Calculations on a non-defective Si–O linkage near the a-SiO2/a-InGaZnO4 heterointerface (model 2) (0.8 Å into the amorphous SiO2 from interface 2, total charge 0, reaction: Si-O + H2O → Si-OH + H-O) with HISS (remark: one path at one site in one model; an end point may not be fully relaxed; the path dips below its end; not checked against measurements) yield a reaction energy (final less initial state) of 0.93 eV.
With r2SCAN+rVV10, we obtain for the reaction N-H* + SnCl4 → N-SnCl3* + HCl on amorphous Si3N4, surface groups: 4.3 NH2/nm² + 4.3 NH/nm² (1.16 nm² surface unit cell) (remark: this method missed its lab check on barriers; its edge-sharing tetrahedra may be unusually reactive; one patch of a glass that a learned potential made; the saddle may be that of another motion; the slab has a lower form) an activation barrier (from the adsorbed state) of 0.75 eV, a transition-state energy (relative to the separated reactants) of -0.86 eV and a largest barrier from a minimum on the path itself of 0.92 eV.
With ωB97M-V//ωB97X-D3(BJ), we obtain for the gas-phase dissociation TaCl4(OSiH3)⁺ → TaCl3(OSiH3) + Cl⁺ (remark: not checked against measurements) a dissociation energy at 0 K of 6.91 eV.
With r2SCAN+rVV10, we obtain for single Li atom on suspended single-layer 1T-TiS2 with one V_S in the top face (remark: not checked against measurements) a barrier to pass through the sheet from where it lands (from above) of 2.21 eV and a barrier to pass through the sheet from where it lands (from below) of 2.17 eV.
Calculations on Co on Si's site in 4H-SiC [P63mc] (on the hexagonal site of Si, net spin 4 μB at charge -1 and 3 μB at charge -2) with HISS (remark: the spin is unsure; this method missed its lab check) yield a transition level above valence band (-1/-2) of 1.95 eV and a transition level below conduction band (-1/-2) of 1.73 eV.
With rev-vdW-DF2, we obtain for the reaction MoF6(g) + 7 SiH3Cl(g) → MoSi2(s) + 3/2 SiF4(g) + 7/2 SiCl2(g) + 21/2 H2(g) (remark: this method missed its lab check, putting depositions too far uphill) an electronic reaction energy of -3.51 eV, a reaction free energy with each gas at 1 bar (200 °C) of -8.02 eV, a reaction free energy with each gas at 1 bar (300 °C) of -8.86 eV and a reaction free energy with each gas at 1 bar (400 °C) of -9.71 eV.
With RPBE, we obtain for adsorbed Pt cluster of size n = 2 on Cu(111) (not reacted with the substrate) (remark: the same calculation in r2SCAN+rVV10 missed its lab check) an energy of the heaped or upright form less the flat-lying form of 2.03 eV.
Calculations on an S atom (in OS; bonded to O, and to 3 Rh of the surface) of reacted SOCl2 (split into OS (on Rh) and 2 × Cl (on Rh)) on clean Rh(111) surface (surface coverage 1.01 nm⁻²) with r2SCAN on r2SCAN+rVV10 geometries (remark: other products may be lower) yield a Bader charge of S (ground state) of 0.95 e, a Bader charge of S (with the core hole, counting its charge) of 0.58 e and an adsorbate's gain of Bader electrons with the core hole (which overstates the charge transfer) of 1.12.
With r2SCAN, we obtain for CaPb3 [Pm-3m, cubic] (remark: the lattice has imaginary phonons at 295 K in one or more functionals) a lattice constant a of 4.914 Å. When it is measured, a = 4.901 Å (ordered Cu3Au type).
With transition-state theory on optB88-vdW//r2SCAN+rVV10, we obtain for the reaction HfCp(NMe2)3 → C11H22HfN3* + H* (by C-H scission; HfCp(NMe2)3 = (cyclopentadienyl)tris(dimethylamido)hafnium) at a full inhibitor layer of butanoic acid (bound by nPrCOOH → C4H7O2* + ½ H2; 6.3 per nm²), less one molecule per cell, on clean Ru(0001) surface (surface cell area 1.57 nm², p = 10 Pa) (remark: not checked against measurements; from a constrained structure, not a true saddle; the final products' energy is unknown; with estimated vibrations) a log10 of the net rate per site in s⁻¹, ignoring competing reactions (150 °C) of -61.0, a log10 of the net rate per site in s⁻¹, ignoring competing reactions (250 °C) of -50.7 and a log10 of the net rate per site in s⁻¹, ignoring competing reactions (350 °C) of -43.7.
With B3LYP-D4/C-PCM with no outer waters, we obtain for [SnF4]2- (solvent: water) (sawhorse structure, 2S + 1 = 1) a highest harmonic wavenumber of 394 cm-1.
With optB88-vdW//rev-vdW-DF2, we obtain for the elementary step *SiCl2OC(CH3)(CHC(CH3)(O)) → *acac + *SiCl2 over NiSi2(111) (Si-terminated) (acac: acetylacetonate) (remark: not checked against measurements) a reaction energy (each species adsorbed separately) of 0.93 eV.
Calculations on a H interstitial (H_i) in sinoite (Si2N2O) (M_tot = 0 μ_B at q = +1, M_tot = 1 μ_B at q = 0) with HSE06 (remark: one charge is never the lowest (negative U)) yield a mass-weighted displacement ΔQ between the charge states (+1/0) of 2.06 amu^½ Å and a largest displacement of an atom between the charge states (+1/0) of 1.32 Å.
Calculations on a surface O atom (bonded to H and Al, and to Hf of the adsorbate; donating an H bond to O; level with the adsorbate-free surface's top heavy atom; one of 3 alike) beside reacted HfCl4 (split into Cl3Hf (on O) and Cl (with no bond to the surface)) on AlN(0001) slab with a mixed top termination of 75% Al–OH and 25% Al–H2O (surface coverage 1.00 nm⁻²) with r2SCAN on r2SCAN+rVV10 geometries (remark: the slab has an unscreened polarization field; the surface is metastable, as it has a lower form; other products may be lower) yield a Bader charge of O (ground state) of -1.49 e, a Bader charge of O (with the core hole, counting its charge) of -0.90 e and a range of the initial-state O 1s shifts over the like atoms (highest less lowest) of 0.14 eV.
With rev-vdW-DF2, we obtain for the Al/Ni-terminated NiAl(110) surface with adsorbed Ni(CH3C(O)CC(CH3)O) a longest Ni-C bond length within the adsorbate of 2.06 Å.
Calculations on an In atom (bonded to 5 O at 2.03 to 2.22 Å) in InGaZnO4 in a low-density amorphous state at 5.53 g/cm³ (no defects, quench #1) with r2SCAN (remark: such values missed their lab check, which had only other elements; a learned potential made the glass) yield a quadrupole coupling C_Q of ¹¹⁵In of 228 MHz and a field-gradient asymmetry η of 0.85.
With r2SCAN, we obtain for a 3C-SiC crystal (F-43m) with 1.5×10²¹ antimony atoms per cubic centimeter incorporated on 3.12% of its silicon sites (periodic dopant array, charge state q = 0, cell fixed to the undoped r2SCAN lattice, local symmetry -43m) (remark: not checked against measurements) a mean nearest-neighbor distance of Sb of 2.060 Å, a displacement of Sb from the lattice site of 0.00 Å and a mean nearest-neighbor distance of the replaced atom in the undoped host of 1.887 Å.
With LAK on r2SCAN geometries, we obtain for a 3C-SiC crystal (F-43m) with 3.0×10²¹ arsenic atoms per cubic centimeter incorporated on 6.25% of its carbon sites (periodic neutral impurities, r2SCAN lattice of the undoped host, spin-orbit coupling neglected) (remark: not checked against measurements) a number of free electrons per dopant of 1.
Calculations on Zn on In's site in bixbyite In2O3 [Ia-3] (charge 0, spin 1/2, on the In site with 6 O at a mean 2.19 Å, about C2 symmetry, nucleus: O with 1 Zn at 2.10 Å and 3 In at 2.22 to 2.42 Å, with the most spin, mean of 2 alike) with PBEsol on HSE06 geometries (remark: a lower, rearranged state exists) yield an isotropic ¹⁷O hyperfine coupling a of -31.2 MHz, an axial ¹⁷O hyperfine coupling b (A∥ = a + 2b) of -50.6 MHz, a quadrupole coupling eQVzz/h of ¹⁷O of -5.80 MHz and a net spin on the atom (in its Voronoi cell) of 0.335 electrons.
With r2SCAN, we obtain for an O atom (bonded to 2 In and 1 Ga at 1.89 to 2.16 Å) in amorphous mixed oxide of indium, gallium and zinc in the atomic proportions 1:4:1 (no defects, quench #2) (remark: such values missed their lab check; a learned potential made the glass) a quadrupole coupling C_Q of ¹⁷O of 5.26 MHz and a field-gradient asymmetry η of 0.74.
With rev-vdW-DF2 on r2SCAN+rVV10 geometries, we obtain for the reaction Zr-O + H2O → Zr-OH + H-O of one molecule with one Zr-O bond in amorphous ZrSiO4 (at one 2.12 Å bond picked as typical, with the attacked Zr bonded to 7 O, and the leaving O to 3 Zr at angles of 109° and 132° to the bond) (remark: barely checked against measurements; a learned potential made the glass; other bonds change too; probably about 0.2 eV too low, to judge by coupled cluster on molecules; the search is unsure in glasses with a metal; includes the molecule's move from another atom, where it may react more easily; the attacked bond doesn't fully break) an activation barrier (from the molecule's lowest state beside the bond) of 2.18 eV.
With RPBE, we obtain for Mn at the Σ5 (210)[001] symmetric tilt grain boundary in bcc Mo (one solute atom per 0.89 nm²) (remark: the same calculation in r2SCAN missed its lab check) a segregation energy from a substitutional site in bulk Mo (negative if bound) (most stable site) of -0.66 eV.
Calculations on the etch step (*O)2SiF2 + H2O(g) + H2O(g) → (*O)SiF2(OH) + *OH + H2O(g) (H2O breaking the Si-O back bond, with a second H2O as the proton's relay) on (0001) face of alpha-quartz SiO2 bearing 9.7 geminal silanols per square nanometer (1.44 nm² supercell) with RPBE//r2SCAN+rVV10 (remark: not checked against measurements) yield a co-adsorption energy of both molecules before reaction (negative if bound) of -0.55 eV, a reaction energy (from the separated reactants to the separated products) of 0.58 eV, a reaction energy (from the separated reactants to the separated products, at the best site found) of 0.05 eV and a reaction energy (from the separated reactants to the adsorbed products, before desorption) of 0.47 eV.
Calculations on the metal atom (of those within 4 Å) whose 1s level changes most at interstitial H (charge +1) in amorphous mixed oxide of indium, gallium and zinc in the atomic proportions 5:1:6 with LAK on r2SCAN geometries (remark: such values missed their lab check, which had only other elements; a learned potential made the glass; some sites include a lasting rearrangement of the glass) yield a size of the quadrupole coupling C_Q of ¹¹⁵In (mean over 8 sites where that is In) of 210 MHz, a size of the quadrupole coupling C_Q of ¹¹⁵In (lowest of 8 sites where that is In) of 124 MHz, a size of the quadrupole coupling C_Q of ¹¹⁵In (highest of 8 sites where that is In) of 280 MHz and a scatter (1σ) of the size of the quadrupole coupling C_Q of ¹¹⁵In (over 8 sites where that is In) of 63 MHz.